Cd$_{2}$Ge$_{3}$O$_{8}$ (space group C2/m) was studied in DFT (r2SCAN), where its m$_{e}$* equals 0.26 m₀.

silver(I) cyanide (AgCN) (space group R3m) was studied in r²SCAN+rVV10, where its m$_{e}$* equals 0.57 m₀.

Within r²SCAN+rVV10+SOC, C6H18F2N2Pd (space group C2/m) (remark: doubtful) is found to have a m$_{e}$* of 1.98 m₀.

Within DFT (LDA), FeN$_{3}$O$_{3}$Br (space group P6$_{3}$mc) (at 3 GPa) (remark: doubtful) is found to have a m$_{e}$* of 3.72 m₀.

Within rev-vdW-DF2, WSSe (space group Pm) (+2.25% uniaxial strain along [001]) (remark: doubtful) is found to have a m$_{e}$* of 0.52 m₀.

CsRbNaYCl$_{6}$ (space group F$\bar{4}$3m) (-2.4% biaxial strain in the (001) plane, other dimensions held) was studied in DFT-PBEsol, where its m$_{e}$* equals 1.23 m₀.

Within vdW-DF3-opt1, MgZnC (space group P4222) is found to have a m$_{e}$* of 0.08 m₀.

Al2PSb (space group I-42d) (-0.8% uniaxial strain along [100]) was studied in GLLB-SC (remark: doubtful), where its m$_{e}$* equals 0.37 m₀.

C4H8N2S2 (space group C2/c) (at 6 GPa) was studied in HISS, where its m$_{e}$* equals 1.46 m₀.

CaNbVO6 (space group Cm) (+1.5% shear strain between [010] and [100]) was studied in DFT (r2SCAN) (remark: doubtful), where its m$_{e}$* equals 2.51 m₀.

BiGaO$_{3}$ (space group R$\bar{3}$c) was studied in MS0, where its m$_{e}$* equals 0.42 m₀.

Within DFT (LDA), C$_{5}$H$_{9}$NO$_{6}$S (space group P$\bar{1}$) (remark: doubtful) is found to have a m$_{e}$* of 5.99 m₀.

Cu2HgTiS4 (space group I-42m) (+2.25% uniaxial strain along [100]) was studied in DFT-PBEsol (remark: doubtful: the gap is so narrow that the bands may be inverted), where its m$_{e}$* equals 0.65 m₀.

Within TASK, RbZnAs (space group P6$_{3}$/mmc) is found to have a m$_{e}$* of 0.10 m₀.

LaSc$_{3}$Se$_{6}$ (space group Imm2) was studied in SCAN, where its m$_{e}$* equals 0.67 m₀.

Rb$_{2}$SnH$_{5}$F (space group I4mm) (+2.25% uniaxial strain along [100]) was studied in DFT-PBEsol, where its m$_{e}$* equals 0.51 m₀.

InSiGe2C3N (space group Pm) was studied in optB86b-vdW, where its m$_{e}$* equals 0.36 m₀.

Within DFT (LDA), high-pressure clinoenstatite (magnesium metasilicate) (space group C2/c) is found to have a m$_{e}$* of 0.42 m₀.

Within rev-vdW-DF2+SOC, LaHI2 (space group P63/mmc) is found to have a m$_{e}$* of 1.34 m₀.

Within DFT-PBEsol, RbTe (space group Pbam) (+2.4% uniaxial strain along [100], other dimensions held) (remark: doubtful) is found to have a m$_{e}$* of 0.76 m₀.

Within rVV10, CH$_{6}$BF$_{4}$N$_{3}$ (space group R3m) (at 2 GPa) (remark: doubtful) is found to have a m$_{e}$* of 2.24 m₀.

tungsten(IV) sulfide (WS$_{2}$) (space group P$\bar{6}$m2) was studied in HSE06+D3, where its m$_{e}$* equals 0.53 m₀.

GaAl$_{5}$P$_{5}$As (space group P3m1) was studied in MS2, where its m$_{e}$* equals 0.34 m₀.

K2TeI6 (space group R-3) was studied in optB88-vdW, where its m$_{e}$* equals 0.73 m₀.

Within MGGAC, CsAuHgTe$_{2}$ (space group Cmme) is found to have a m$_{e}$* of 0.48 m₀.

CaSnC$_{2}$O$_{6}$ (space group R$\bar{3}$) was studied in hybrid DFT (HSE06), where its m$_{e}$* equals 1.13 m₀.

C$_{8}$H$_{4}$Cl$_{2}$N$_{2}$ (space group C2/c) (at 4 GPa) was studied in HSE06+D3(BJ), where its m$_{e}$* equals 2.38 m₀.

Within SCAN, PbBeZn$_{2}$Se$_{4}$ (space group P3m1) is found to have a m$_{e}$* of 1.14 m₀.

Cu$_{2}$ZnHfSe$_{3}$Te (space group Cm) was studied in DFT-PBEsol (remark: doubtful), where its m$_{e}$* equals 0.20 m₀.

Na2AlH5 (space group P4/mmm) was studied in SCAN, where its m$_{e}$* equals 0.44 m₀.

Within OFR2, RbPbRhF$_{6}$ (space group F$\bar{4}$3m) is found to have a m$_{e}$* of 0.80 m₀.

SbNO (space group I2$_{1}$2$_{1}$2$_{1}$) was studied in DFT (LDA), where its m$_{e}$* equals 0.42 m₀.